Al3NiMn2 [P4/mmm, #123] by PBEsol+DMFT → largest lasting moment of a d shell in the paramagnet 2.203 μB, largest instantaneous moment of a d shell 2.718 μB
zinc-blende ZnTe, under +4.5% shear between [001] and [110] by PBEsol (remark: doubtful) → static permittivity 11.5; vs observed: unstrained ZnTe (zincblende, F-43m): static permittivity 10.4
GaNiV [I4mm, #107], in the VRuGa lattice by HSE06 → density of states within about 0.2 eV of the Fermi level 0.701 states/eV per atom, mean Fermi velocity 4.034 10⁵ m/s
GaAlMg2As2O2 [Pc, #7] by r2SCAN+D3(BJ) → mean electronic relative permittivity 6.829, long-wavelength refractive index (mean over directions) 2.613
SbAlF6 [R-3, #148] by HSE06 → calculated band gap 6.02 eV
Al3GaN4 [C2/m, #12] by PET-OMat-S (machine-learned potential) → volume 8.7 Å³/atom
SnCdGe2As4 [I-4, #82] by AM05 (remark: doubtful: the cell and its end members may not have kept one structure) → energy of mixing from CdGeAs2 and SnGeAs2 in the I-42d structure 34.41 meV/atom
HfSnS4 [P3m1], +1.5% uniaxial strain along [1-100] by HSE06+D3 → calculated smallest direct gap 2.677 eV, energy relative to the unstrained cell 2.006 meV/atom, uniaxial stress, positive in tension 1.906 GPa
Y3Ga [Pm-3m] by r2SCAN → density of states within about 0.2 eV of the Fermi level 1.219 states/eV per atom, mean Fermi velocity 2.930 10⁵ m/s, Drude plasma energy (mean over directions) 3.780 eV, resistivity times mean free path, ρλ (mean over directions) 12.43 10⁻¹⁶ Ω m²
C3IN [P21/m, #11], in the C3BrN lattice by PBEsol+D3(BJ) (remark: doubtful: it relaxed to a cell whose proportions differ from the given one's by over 8%) → lowest optical phonon at the zone centre (negative if imaginary) 51.66 cm⁻¹
GaAl2InP3As [Amm2, #38] by PBEsol+D3 → energy of mixing from InGa3P3As and InAl3P3As in the Amm2 structure -2.576 meV/atom
In3Ba3Ge2SbO14 [P321, #150] by SevenNet-l3i5+D3(BJ) (machine-learned potential) → volume 16.3 Å³/atom
PdRhIn2 [Fm-3m] by HSE06 → density of states within about 0.2 eV of the Fermi level 0.391 states/eV per atom, mean Fermi velocity 9.130 10⁵ m/s
Ga3TeSe2 [Cm] by r2SCAN+D3(BJ) (remark: without LO-TO splitting) → top optical phonon 302 cm-1
WCu2Al [P4mm] by rMGGAC → density of states within about 0.2 eV of the Fermi level 0.382 states/eV per atom, mean Fermi velocity 5.130 10⁵ m/s
BiSnIn2Cu [P3m1, #156] by MS2 → density of states within about 0.2 eV of the Fermi level 0.529 states/eV per atom
Zn3BeTe4 [P-43m, #215], (001) in-plane biaxial strain of +1.5% by PBEsol → static permittivity 10.9
Cr2PbO6 [P-31m, #162] by HSE06 → volume 12.5 Å³/atom
Sc2AlN3 [P-3m1], +2.4% biaxial strain in the (0001) plane by HSE06 → calculated band gap 1.40 eV
PbYO2Cl [I4mm, #107], in the LaPbO2Cl lattice by r2SCAN → calculated band gap 3.31 eV
SnCuNi2 [I4/mmm, #139] by r2SCAN (remark: doubtful: two programs disagree under PBEsol) → lattice constant c 6.868 Å
Sn6S2Se3Te [P2/m, #10] by r2SCAN+rVV10 → energy of formation -0.42 eV/atom
CuPt-type AlInP2 by GFN1-xTB (tight binding) → volume 23.8 Å³/atom
AlScInN3 [C2/m, #12] by r2SCAN (remark: doubtful) → hole mass (harmonic mean over directions) 0.732 m_e